{"formula": "BeCdSe2", "sg": "I-42d, #122", "xc": "r²SCAN", "conduction-band effective mass [m0]": 0.18}
{"formula": "MgCdZn4Se2Te4", "sg": "C222", "xc": "r²SCAN+SOC", "conduction-band effective mass [m0]": 0.13}
{"formula": "Mg4S2SeTe", "sg": "Cm, #8", "xc": "GGA-PBEsol", "remark": "doubtful", "conduction-band effective mass [m0]": 0.29}
{"formula": "AgBiBr3Cl3Fr2", "sg": "Fmm2, #42", "xc": "r²SCAN", "conduction-band effective mass [m0]": 0.34}
{"formula": "IrNaTe2", "sg": "P-3m1, #164", "xc": "SG4", "conduction-band effective mass [m0]": 0.21}
{"formula": "Cl4Cs2InTl", "sg": "P2/m, #10", "xc": "DFT-LDA", "conduction-band effective mass [m0]": 0.46}
{"formula": "Cd2CsNa2O4Rb", "sg": "Cm, #8", "xc": "GGA-PBEsol", "conduction-band effective mass [m0]": 0.28}
{"formula": "ordered Na0.75Li0.25Cl", "sg": "Imm2, #44", "xc": "OFR2", "remark": "doubtful: the cell isn't fully relaxed", "conduction-band effective mass [m0]": 0.48}
{"formula": "Mg2Zn2SeTe3", "sg": "P-4m2", "xc": "DFT-LDA", "conduction-band effective mass [m0]": 0.14}
{"formula": "AgGeO5Ta", "sg": "C2/c, #15", "xc": "GGA-PBEsol", "conduction-band effective mass [m0]": 0.43}
{"formula": "GePbS6Se2Zr2", "sg": "Cm, #8", "xc": "DFT-LDA", "conduction-band effective mass [m0]": 0.45}
{"formula": "BeMg4SSe4", "sg": "R3m, #160", "xc": "HSE", "conduction-band effective mass [m0]": 0.22}
{"formula": "AlGa3N2P2", "sg": "Cmm2, #35", "xc": "HSE", "conduction-band effective mass [m0]": 0.16}
{"formula": "La2LiO2S4Ta", "sg": "P1, #1", "xc": "HSE", "conduction-band effective mass [m0]": 0.91}
{"formula": "stannite-type Ag2GeS4Zn", "xc": "r²SCAN", "conduction-band effective mass [m0]": 0.18}
{"formula": "FeMnSnTa", "sg": "F-43m, #216", "xc": "HSE", "conduction-band effective mass [m0]": 0.34}
{"formula": "CdMgPbSe4Zn", "sg": "I-4, #82", "xc": "HLE17", "conduction-band effective mass [m0]": 0.48}
{"formula": "AlGaInN3", "sg": "Cm, #8", "xc": "GGA-PBEsol", "conduction-band effective mass [m0]": 0.16}
{"formula": "Se7TaY3", "sg": "Cmcm, #63", "xc": "HSE", "remark": "doubtful", "conduction-band effective mass [m0]": 0.48}
{"formula": "Al2Au2SSe3", "sg": "Pm, #6", "xc": "r²SCAN+rVV10+SOC", "conduction-band effective mass [m0]": 0.41}
{"formula": "Ba4Sn3O10", "sg": "I4/mmm", "xc": "r²SCAN", "conduction-band effective mass [m0]": 0.33}
{"formula": "Ba2CaNbO9SrTa", "sg": "P3m1, #156", "xc": "GGA-PBEsol", "remark": "doubtful", "conduction-band effective mass [m0]": 0.75}
{"formula": "IrKS2", "sg": "P-3m1, #164", "xc": "mBEEF", "conduction-band effective mass [m0]": 0.48}
{"formula": "HfLiNO", "sg": "Pmmn, #59", "xc": "r²SCAN", "conduction-band effective mass [m0]": 0.60}
{"formula": "Li2CdSiSeSTe2", "sg": "Cm", "xc": "DFT-LDA", "remark": "doubtful", "conduction-band effective mass [m0]": 0.25}
{"formula": "BeMg3Te4", "sg": "I-42m", "xc": "GGA-PBEsol", "conduction-band effective mass [m0]": 0.41}
{"formula": "CsS3Si", "sg": "P-1, #2", "xc": "r²SCAN-L", "conduction-band effective mass [m0]": 1.00}
{"formula": "CsH4PdRb", "sg": "Pmmm, #47", "xc": "GGA-PBEsol", "conduction-band effective mass [m0]": 0.31}
{"formula": "BeCd3Se2Te2", "sg": "Cmm2, #35", "xc": "GGA-PBEsol", "conduction-band effective mass [m0]": 0.10}
{"formula": "I6K2Po", "sg": "I4/m, #87", "xc": "MVS", "conduction-band effective mass [m0]": 0.61}
{"formula": "BaCaO6SnTi", "sg": "F-43m, #216", "xc": "WC", "remark": "doubtful", "conduction-band effective mass [m0]": 3.04}
{"formula": "ReSSe", "sg": "F-43m, #216", "xc": "rev-vdW-DF2", "conduction-band effective mass [m0]": 0.42}